DFT results

## orthorhombic PbAl$_2$S$_4$ [Cccm]
DFT-HSE06 results
theoretical bandgap energy: 3.5 eV

## wurtsalt ZnZrN2 [P3m1]
DD-RSH-CAM with spin-orbit coupling results
theoretical bandgap energy: 3.4 eV